Calculated properties

Within r2SCAN+rVV10//rev-vdW-DF2, Ru(dmpd)2 adsorbed on Ru(0001) precovered with 7.5 CO per nm² (1.59 nm² cell, dmpd: 2,4-dimethylpentadienyl) (remark: the same calculation in rev-vdW-DF2 missed its lab check on clean surfaces) is found to have a binding energy to the surface (negative if bound) of -1.97 eV and an adsorption energy penalty vs. the clean surface (positive = weaker binding) of -0.02 eV.

Within hybrid DFT (HSE06), a Zr–Si defect pair (Zr_Al–Si_Al) in α-Al2O3 [R-3c, No. 167] (charge +1, spin 1/2, about C1 symmetry, nucleus: O with 4 Al at 1.89 to 1.99 Å, 3.05 Å from the atom with the most spin) (remark: this charge is never the stable one) is found to have a ¹⁷O isotropic hyperfine coupling constant of -10.1 MHz, an axial component of the ¹⁷O hyperfine tensor, (A∥ − A_iso)/2 of -1.18 MHz, a ¹⁷O C_Q of 2.48 MHz, a η of 0.16, a spin density integrated over the atom's Voronoi cell of 0.012 electrons and a s-projected spin magnetization within the atom's PAW sphere of 0.001 electrons.

Within PBEsol ΔSCF on r2SCAN geometries, an N atom (bonded to 5 Ti at 2.00 to 2.33 Å; 2.9 Å from the defect's centre; in the electrode's outer plane) at interstitial Cl (2.3 Å into the monoclinic ZrO2(010) from the electrode's outer plane) in a stack of m-ZrO2(010) with TiN(001) top and bottom electrodes and 5.5 additional O atoms per nm² (remark: atoms' shifts narrowly missed their lab check; one small model of the interface) is found to have a N 1s BE (vs. E_F, calibrated to one measured line) of 396.58 eV, a N 1s core-level shift relative to the mean binding energy inside the defect-free electrode of -0.82 eV, a nitrogen 1s chemical shift excluding final-state screening, referred to the average photoemission line inside the electrode when the defect is not present of -0.74 eV and a N 1s CLS, final-state part (ref. electrode interior mean, no defect) of -0.08 eV.

Within PBEsol on HSE06 geometries, a vacancy–Hf defect pair (V_O–Hf_Y) in C-type Y2O3 (charge 0, spin 1/2, on the Y site with 6 O at a mean 2.28 Å, about C1 symmetry, nucleus: O with 4 Y at 2.23 to 2.29 Å, 4.51 Å from the atom with the most spin) is found to have a ¹⁷O isotropic hyperfine coupling constant of -6.73 MHz, an axial component of the ¹⁷O hyperfine tensor, (A∥ − A_iso)/2 of -1.26 MHz, a ¹⁷O C_Q of 0.57 MHz and a spin density integrated over the atom's Voronoi cell of 0.032 electrons.

An O atom (bonded to 3 In at 2.03 to 2.12 Å) in amorphous multicomponent oxide with In, Ga and Zn cations in a mole ratio of 3:2:1 (defect-free, quenched sample 6) was studied in HSE06 on r2SCAN geometries (remark: such values missed their lab check; a learned potential made the glass; the sign means little, as η is near 1), where its ¹⁷O quadrupolar coupling constant C_Q equals 5.28 MHz.

a single Ni adatom on Si(100)-(2×1), with one OH and one H on each dimer, and every OH on the same side of the row was studied in transition-state theory on r2SCAN+rVV10 (remark: this method missed its lab check on barriers; the search for paths was incomplete; it lies within the top layers, so is no ordinary adatom; the saddle lies beneath the surface), where its adatom hop rate per path along the easy diffusion direction at 25 °C equals 0.31 s⁻¹, its adatom hop rate per path along the easy diffusion direction at 100 °C equals 140 s⁻¹, its adatom hop rate per path along the easy diffusion direction at 250 °C equals 140000 s⁻¹ and its adatom hop rate per path along the easy diffusion direction at 400 °C equals 6.4e+06 s⁻¹.

Within ωB97M-V//r2SCAN+rVV10, the etch step NF3(g) → 2 F (each on 1 Ti) + NF (on 1 O), with the surface's Ti-O parted (NF3 breaking its N-F bond) on bare (110) surface of rutile TiO2 (1.15 nm² cell) (remark: not checked against measurements; sensitive to the slab's thickness) is found to have an activation energy from the adsorbed state of 1.09 eV, a relative energy of the transition state, with the separated reactants as zero of 0.60 eV, a reverse activation barrier, E_a,rev of 4.52 eV and a largest cumulative energy rise between any state and a later one on the reaction pathway of 1.09 eV.

Within RPBE on rescaled rev-vdW-DF2 geometries, substitutional Mg at a top-layer Sc site of the Sc-terminated ScSi(010) surface (axes c < a < b) (remark: the same calculation in rev-vdW-DF2 missed its lab check on pure metals; reference state: run without spin, though it may be magnetic) is found to have an impurity segregation energy, E(this site) − E(same site type 4.8 Å deep) of -0.48 eV.

Within transition-state theory on r2SCAN+rVV10, the reaction NH2* → NH* + H* (decomposition of an adsorbed fragment; the group's H moves to a surface Ge atom that is two bonds from its site, and its N atom bonds to a surface Ge atom that is bonded to its site) at neighbouring atoms of two dimers in one row (Ge-NH2 and Ge-H) on otherwise bare Ge(001)-(2×1) (2.56 nm² cell) (remark: this method missed its lab check on barriers; a spin crossing wasn't calculated; a state with two lone dangling bonds may have a lower, spin-polarized form; may be too high, as neighbouring dimers tilt alike at a saddle) is found to have a log10 of the rate constant in s⁻¹ at 300 °C of -3.7, a log10 of the rate constant in s⁻¹ at 400 °C of -1.3 and a log10 of the rate constant in s⁻¹ at 500 °C of 0.4.

A S–N defect pair (S_P–N_P) in GaP (charge 0, spin 1/2, about Cs symmetry, nucleus: P with 4 Ga at 2.35 to 2.43 Å, 2.43 Å from the atom with the most spin, mean of 2 alike) was studied in hybrid DFT (HSE06) (remark: this charge is never the stable one; the isotropic part lacks core polarization), where its ³¹P HFC A_xx (principal value of smallest magnitude) equals 101 MHz, its intermediate-magnitude principal value of the ³¹P hyperfine tensor equals 103 MHz and its largest-magnitude principal value of the ³¹P hyperfine tensor equals 135 MHz.

N on Te's site next to interstitial H in ZnTe [F-43m] (in its lowest form at each charge) was studied in hybrid DFT (HSE06) (remark: not checked against measurements), where its relaxation volume in charge state 0 equals -22.0 Å3, its strain derivative of the formation energy in charge state 0 under tensile biaxial strain in the (001) plane equals 61 meV/%, its strain sensitivity of the defect formation energy under [110] uniaxial tensile stress, signed minimum over orientations (q = 0) equals 4 meV/% and its strain sensitivity of the defect formation energy under [110] uniaxial tensile stress, signed maximum over orientations (q = 0) equals 55 meV/%.

a polar Pca2_1 ZrO2(001) slab between the (110) faces of two molybdenum electrodes shorted together (8 cation planes thick, bcc Mo strained to fit the film, abrupt single-domain model, polarization counted from cubic fluorite, with 1/2 O removed for each outermost cation at its top interface, polarized away from the top interface) was studied in PBEsol on r2SCAN+rVV10 geometries (remark: not checked against measurements), where its internal electric field along the film normal (positive along the polarization) equals 0.3 MV/cm.

cubic RuSi [Pm-3m, No. 221] (under a constant hydrostatic pressure of 4 GPa, in tension along [100], other stresses relaxed, stress and strain counted from the hydrostatic state) was studied in RPBE, where its true tensile stress at 1% strain equals 4.31 GPa, its true tensile stress at 2.5% strain equals 10.3 GPa, its true tensile stress at 5% strain equals 19.0 GPa and its true tensile stress at 7.5% strain equals 24.9 GPa.

Within r2SCAN on r2SCAN+rVV10 geometries, an N atom (in a molecule with no bond to the surface; bonded to 2 C and Zr; one of 4 alike) of intact adsorbed Zr(NMe2)4 on α-cristobalite SiO2(101) surface with 4.9 single silanol groups per nm² (coverage 0.61 per nm²) (remark: at best metastable, as a reacted form is lower) is found to have an initial-state Bader charge of N (no core hole) of -1.30 e, a final-state partial charge on N from Bader analysis, including the charge of the core hole of -1.20 e, a Bader electrons gained by the adsorbate upon core-hole creation (overestimates the charge transfer) of 0.06 and a spread of initial-state N 1s binding-energy shifts over like sites (maximum minus minimum) of 0.26 eV.

Within rev-vdW-DF2, an ordered monolayer of the thiol C11H25NS (R-SH → RS* + ½ H2, R = 11-aminoundecyl) on pristine Rh(111) (4.6 molecules per nm², 2 per cell) (remark: this kind of calculation missed its lab check; such tilts were far too large) is found to have an average cant angle of the tails, measured from the surface normal of 39 °.

Ir replacing Ga (Ir_Ga) in monoclinic InGaZnO4 [P2/m, No. 10] (Ga and Zn ordered in rows, charge 0, spin 1, about Cs symmetry, nucleus: In with 6 O at 2.16 to 2.25 Å, 3.72 Å from the atom with the most spin) was studied in hybrid DFT (HSE06) (remark: the isotropic part lacks core polarization), where its smallest-magnitude principal component of the indium-115 hyperfine interaction equals 2.53 MHz, its principal ¹¹⁵In hyperfine coupling constant of intermediate magnitude equals 2.59 MHz and its ¹¹⁵In hyperfine A-tensor eigenvalue with the largest absolute value equals 3.86 MHz.

cubic CuI [F-43m, No. 216] (in tension along [111], other stresses relaxed) was studied in DFT (PBEsol) (remark: the same calculation in r2SCAN missed its lab check; the functionals may not fail in the same way), where its ideal tensile strength (first maximum of the true stress) equals 8.49 GPa.

An O atom (bonded to 3 In; 3.85 Å from the defect) at interstitial H (charge +1; as a hydroxyl; nearest metals In at 2.6 Å, Ga at 2.6 Å, In at 2.7 Å, In at 3.1 Å and In at 3.2 Å) in amorphous multicomponent oxide with In, Ga and Zn cations in a mole ratio of 2:1:3 was studied in HSE06 on r2SCAN geometries (remark: such values missed their lab check; a learned potential made the glass; includes a lasting rearrangement of the glass), where its ¹⁷O quadrupolar coupling constant C_Q equals 5.89 MHz.

Within r2SCAN on HSE06 geometries, a Sn-vacancy complex (V_C–Sn_C) in diamond (C) (charge +1, spin 1/2, about C2h symmetry, nucleus: C with 4 C at 1.54 to 1.56 Å, 4.49 Å from the atom with the most spin, mean of 4 alike) is found to have a spin density integrated over the atom's Voronoi cell of 0.005 electrons.

Within hybrid DFT (HSE06), Mo on Al's site in wurtzite AlN [P63mc] (charge 0, spin 1/2, about Cs symmetry, nucleus: N with 3 Al at 1.87 Å and 1 Mo at 2.22 Å, 2.22 Å from the atom with the most spin) (remark: the ground state is unsure) is found to have a local p-channel spin population (PAW-sphere projection) of 0.002 electrons.

pristine hexagonal-phase La2O3(0001) slab after HCl adsorption at 1.7 per nm² (1.20 nm² cell) was studied in HSE06//r2SCAN+rVV10, where its valence band maximum of the slab's upper half relative to vacuum equals -6.61 eV and its lowest unoccupied state in the upper half of the slab, referenced to the vacuum level equals -1.57 eV.

An O–Zr defect pair (O_i–Zr_In) in bixbyite In2O3 [Ia-3, No. 206] (charge 0, spin 1/2, on the In site with 6 O at a mean 2.19 Å, about C1 symmetry, nucleus: O with 1 Zr at 2.08 Å, 1 O at 2.09 Å and 2 In at 2.09 to 2.19 Å, 2.09 Å from the atom with the most spin) was studied in DD-PBE0 on HSE06 geometries (remark: this charge is never the stable one), where its ¹⁷O isotropic hyperfine coupling constant equals -75.8 MHz, its axial component of the ¹⁷O hyperfine tensor, (A∥ − A_iso)/2 equals -65.2 MHz, its ¹⁷O C_Q equals -3.91 MHz and its spin density integrated over the atom's Voronoi cell equals 0.394 electrons.

Within DD-PBE0 on HSE06 geometries, a Ti–F defect pair (Ti_Hf–F_O) in HfZrO4 [Pc, No. 7] (polar orthorhombic phase, Hf and Zr in alternate (001) planes, charge 0, spin 1/2, on the O site with 2 Hf and 1 Zr at a mean 2.11 Å, about C1 symmetry, nucleus: O with 1 Ti at 2.10 Å, 2 Zr at 2.12 to 2.25 Å and 1 Hf at 2.21 Å, 2.1 Å from the atom with the most spin) is found to have a ¹⁷O isotropic hyperfine coupling constant of 2.63 MHz, an axial component of the ¹⁷O hyperfine tensor, (A∥ − A_iso)/2 of -2.21 MHz, a ¹⁷O C_Q of -0.83 MHz and a spin density integrated over the atom's Voronoi cell of 0.017 electrons.

An ordered monolayer of the phosphonic acid C18H39O3P (R-PO(OH)2 → RPO3* + H2, R = octadecyl) on pristine Ni(111) (3.21 molecules per nm², 1 per cell) was studied in optB88-vdW on rev-vdW-DF2 geometries (remark: not checked against measurements), where its ΔE_rxn per molecule (vs uncoated surface + gas, negative if favourable) equals -2.91 eV.

Within HSE06 on r2SCAN geometries, an In atom (bonded to 5 O; 3.59 Å from the defect) at interstitial H (charge -1; as a hydroxyl; nearest metals In at 2.6 Å, Ga at 2.7 Å, In at 2.8 Å, Ga at 2.8 Å and In at 2.8 Å) in amorphous multicomponent oxide with In, Ga and Zn cations in a mole ratio of 2:2:1 (remark: such values missed their lab check, which had only other elements; a learned potential made the glass; metals trap two of the electrons, and in HSE06 such forms are almost never as stable as charge +1; includes a lasting rearrangement of the glass) is found to have a C_Q(¹¹⁵In) of 300 MHz.

Within HSE06 on r2SCAN geometries, Fe_Si at the C-core Lomer edge dislocation in cubic SiC [F-43m, No. 216] (Burgers vector 1/2⟨110⟩, line along ⟨110⟩, glide plane (001), core structure: 5/7 ring, one defect per 12.3 Å of line) (remark: the same calculation in r2SCAN missed its lab check in Si; the crystal between the cell's cores is strongly sheared) is found to have a binding energy to the dislocation (positive = attractive) at a Fermi level 0.34 eV above the VBM of 1.31 eV and a binding energy to the dislocation (positive = attractive) at a Fermi level 2.18 eV above the VBM of 1.50 eV.

The band of the Hf-O stretch of O bonded to Hf and Mo (mixed with the antisymmetric Hf-O stretch of O bonded to three Hf and Mo; Mo-O stretch of O bonded to three Hf and Mo; one mode per cell) at the reacting site before the step O-MoO2Cl* + H2O → O-MoO2(OH)* + HCl (earlier: MoO2Cl2 binds at O-H and loses Cl as HCl) on OH-covered monoclinic HfO2(-111) (2.3 terminal OH nm⁻², 2.3 bridging OH nm⁻²) (1.3 nm² cell) was studied in rev-vdW-DF2 (remark: such values missed their lab check in r2SCAN+rVV10; less sure, as it couples to atoms that were held), where its wave number (harmonic) equals 491 cm-1.

Within DFT (r2SCAN), an O atom (bonded to 4 In; 3.64 Å from the defect) at interstitial H (charge +1; as a hydroxyl; nearest metals In at 2.6 Å, Ga at 2.7 Å, In at 2.7 Å, In at 2.9 Å and In at 3.0 Å) in amorphous multicomponent oxide with In, Ga and Zn cations in a mole ratio of 3:1:1 (remark: such values missed their lab check; a learned potential made the glass) is found to have a ¹⁷O quadrupolar coupling constant C_Q of -3.32 MHz and a quadrupole asymmetry parameter η of 0.43.

Within RPBE//rev-vdW-DF2, the transfer of one hydrogen atom from SiH3Cl* to the surface, leaving SiH2Cl*, on NiSi(111) (Ni/Si-terminated, 2.6 preadsorbed PF3/nm²) (1.16 nm² cell) (remark: the clean surface's value is doubtful) is found to have a change in transition-state energy from the clean surface, with both energies relative to the gas of 0.65 eV.

Within HSE06-D3(BJ) on r2SCAN+rVV10 geometries, SnSSe stacked AbC AcB on a SnS2 layer, its S side down and Se side up (S-Sn-Se) (sites lettered from the bottom, anions in capitals, strained to a common lattice) (remark: not checked against measurements) is found to have a potential step ΔV (upper minus lower vacuum) of 326.2 mV.

An In atom (bonded to 4 O at 2.04 to 2.32 Å and 1 Zn at 2.95 Å; 2.0 Å from the defect's centre; 7.0 Å into the amorphous In3GaZn2O8 from the interface) at an O vacancy (charge 0; 5.2 Å into the amorphous In3GaZn2O8 from the interface) in a stack of a-Al2O3 on a-In3GaZn2O8 was studied in HSE06 ΔSCF (remark: atoms' shifts narrowly missed their lab check; one small model of the interface), where its In 3d chemical shift from the average binding energy in the bulk-like region of the amorphous In3GaZn2O8 in the absence of the defect equals -0.13 eV.

A PKA on the Te sublattice of Sb2Te3 (tetradymite structure, bonded to 6 Sb, 140-atom cell at 0 K, at r2SCAN+rVV10's lattice, kicked about 3° off [11-20], 45° from pointing at a bonded neighbour, on a line that passes 0.2 Å from the Te atom 4.3 Å ahead, one trajectory after a recoil of 22.6 eV) was studied in r2SCAN molecular dynamics, where its PKA displacement magnitude Δr(t = 882.11 fs) equals 4.06 angstrom and its PKA displacement magnitude Δr(t = 1324.61 fs) equals 4.06 angstrom.